DFT results

Within r2SCAN+D3(BJ), MgHgSi2S5O in P1 (remark: doubtful: it includes the strain energy of another functional's geometry) is found to have a mixing energy relative to MgHgSi2O6 and MgHgSi2S6 in the R3 structure of 92.67 meV/atom.